{"formula": "aqueous deprotonation reaction [As(OH)2(H2O)]⁺ → [As(OH)3] + H⁺", "xc": "ωB97M-V/SMD//B3LYP-D4 with 12 explicit outer waters plus a DLPNO-CCSD(T) correction found without them", "remark": "the same calculation in ωB97M-V/SMD missed its lab check; the method's mean absolute error on like measurements is 1.9 log units; a structure keeps a stray imaginary mode", "acid dissociation exponent at 25 °C": -2.1}
{"formula": "deprotonation of [Sb(C2O4)(OH)(H2O)] to [Sb(C2O4)(OH)2]⁻ and H⁺ in aqueous solution", "case": "ligand, in any protonation state: oxalate", "xc": "ωB97M-V/C-PCM//B3LYP-D4 with no outer waters and a literature proton hydration energy", "remark": "the same calculation in ωB97M-V/SMD missed its lab check", "acid dissociation exponent at 25 °C": -1.3}
{"formula": "deprotonation of aqueous [Hf(C4H3O6)(OH)(H2O)4] to give [Hf(C4H3O6)(OH)2(H2O)]⁻, 2 H2O and H⁺", "case": "ligand, in any protonation state: L-tartrate", "xc": "ωB97M-V/SMD//B3LYP-D4 with 12 explicit outer waters", "remark": "this method missed its lab check; the method's mean absolute error on like measurements is 1.6 log units", "acid dissociation exponent at 25 °C": 4.5, "ΔrG⦵(25 °C) [kJ mol⁻¹]": 25.7}
{"formula": "the aqueous equilibrium [Hf(C6H5O7)(OH)(H2O)3] ⇌ [Hf(C6H5O7)(OH)2(H2O)2]⁻ + H⁺", "case": "ligand, in any protonation state: citrate", "xc": "LC-ωPBE-D3(BJ)/SMD//B3LYP-D4 with no outer waters and a literature proton hydration energy", "remark": "the same calculation in ωB97M-V/SMD missed its lab check; the method's mean absolute error on like measurements is 4.1 log units", "acid dissociation exponent at 25 °C": 5.1}
{"formula": "deprotonation of [Pd(OH)4(H2O)2] to [Pd(OH)5(H2O)]⁻ and H⁺ in aqueous solution", "xc": "r2SCAN-D4/SMD//B3LYP-D4 with 12 explicit outer waters", "remark": "the same calculation in ωB97M-V/SMD missed its lab check; the method's mean absolute error on like measurements is 2.6 log units", "acid dissociation exponent at 25 °C": 3.2}
{"formula": "the aqueous equilibrium [MnO3(OH)]⁻ ⇌ [MnO4]²⁻ + H⁺", "xc": "r2SCAN-D4/SMD//B3LYP-D4 with no outer waters and a literature proton hydration energy", "remark": "the same calculation in ωB97M-V/SMD missed its lab check; the method's mean absolute error on like measurements is 4.0 log units", "acid dissociation exponent at 25 °C": 11.5}
{"formula": "proton dissociation step [Fe(C3H4N2)(H2O)5]^2+ <=> [Fe(C3H4N2)(OH)(H2O)4]^+ + H^+ in water", "case": "ligand, in any protonation state: imidazole", "xc": "PBE0-D3(BJ)/SMD//B3LYP-D4 with 12 explicit outer waters", "remark": "the same calculation in ωB97M-V/SMD missed its lab check; the method's mean absolute error on like measurements is 2.2 log units", "acid dissociation exponent at 25 °C": 6.9}
{"formula": "equilibrium [SiF4(OH)]⁻(aq) + H2O ⇌ [SiF4(OH)2]²⁻(aq) + H⁺(aq)", "xc": "r2SCAN-D4/SMD//B3LYP-D4 with no outer waters and a literature proton hydration energy", "remark": "the same calculation in ωB97M-V/SMD missed its lab check; the method's mean absolute error on like measurements is 4.0 log units", "acid dissociation exponent at 25 °C": 16.3}
{"formula": "proton dissociation step [Cu(NH3)(H2O)4]^2+ <=> [Cu(NH3)(OH)(H2O)3]^+ + H^+ in water", "xc": "r2SCAN-D4/SMD//B3LYP-D4 with no outer waters and a literature proton hydration energy", "remark": "the same calculation in ωB97M-V/SMD missed its lab check; the method's mean absolute error on like measurements is 4.0 log units", "acid dissociation exponent at 25 °C": 4.1}
{"formula": "proton dissociation step [Ni(OH)(H2O)5]^2+ <=> [Ni(OH)2(H2O)4]^+ + H^+ in water", "xc": "r2SCAN-D4/SMD//B3LYP-D4 with no outer waters and a literature proton hydration energy", "remark": "the same calculation in ωB97M-V/SMD missed its lab check; the method's mean absolute error on like measurements is 4.0 log units; a ligand is largely a radical, so the oxidation state is only formal", "acid dissociation exponent at 25 °C": -2.9}
{"formula": "the aqueous equilibrium [MoO2(H2O)4]²⁺ ⇌ [MoO2(OH)(H2O)3]⁺ + H⁺", "xc": "r2SCAN-D4/SMD//B3LYP-D4 with 12 explicit outer waters", "remark": "the same calculation in ωB97M-V/SMD missed its lab check; the method's mean absolute error on like measurements is 2.6 log units", "acid dissociation exponent at 25 °C": -4.5}
{"formula": "equilibrium [Si(C2O4)(OH)3]⁻(aq) + H2O ⇌ [Si(C2O4)(OH)4]²⁻(aq) + H⁺(aq)", "case": "ligand, in any protonation state: oxalate", "xc": "PBE0-D3(BJ)/SMD//B3LYP-D4 with no outer waters and a literature proton hydration energy", "remark": "the same calculation in ωB97M-V/SMD missed its lab check; the method's mean absolute error on like measurements is 4.1 log units", "acid dissociation exponent at 25 °C": 16.0}